DFT results

formula	symmetry	functional	result
tetragonal Ca<sub>2</sub>Mn<sub>2</sub>As<sub>2</sub>N	#139	r²SCAN	quadrupole coupling size (Mn) 53.7 MHz; highest NQR line (Mn) 16.1 MHz; field gradient Vzz (As) 4.60 ×10²¹ V/m²; field gradient's asymmetry (As) 0.00; quadrupole coupling size (As) 34.6 MHz; highest NQR line (As) 17.3 MHz
orthorhombic MoCoB	#62	r²SCAN	quadrupole coupling size (Co) 24.4 MHz; highest NQR line (Co) 5.13 MHz; field gradient Vzz (B) -0.27 ×10²¹ V/m²; field gradient's asymmetry (B) 0.17; quadrupole coupling size (B) 0.267 MHz; highest NQR line (B) 0.134 MHz
rhombohedral Ni<sub>3</sub>ZrS<sub>3</sub>	#148	r²SCAN	quadrupole coupling size (Zr) 2.52 MHz; highest NQR line (Zr) 0.757 MHz; field gradient Vzz (S) -1.45 ×10²¹ V/m²; field gradient's asymmetry (S) 0.29; quadrupole coupling size (S) 2.44 MHz; highest NQR line (S) 1.24 MHz
monoclinic Sr<sub>2</sub>CuGa	#11	r²SCAN	quadrupole coupling size (Ga) 21.2 MHz; highest NQR line (Ga) 12.1 MHz